{"formula": "short-circuited MoN(0001)/AlN(0001)/MoN(0001) capacitor with a wurtzite film and N-terminated electrodes", "case": "8 cation planes thick, NiAs-type MoN strained to fit the film, abrupt single-domain model, at the interface that the polarization points toward", "xc": "r2SCAN+rVV10", "remark": "not checked against measurements; an electrode reconstructed", "distance between the film's outermost cation plane and the first electrode plane [Å]": 1.81, "interface-plane rumpling on the electrode side [Å]": 0.26, "Bader charge per unit area of the electrode half nearer the interface [e/nm²]": -8.18, "⟨q_Bader⟩ of the film's outermost N atoms [e]": -2.34, "largest outward offset of the film's N from its terminal cation layer [Å]": -0.52}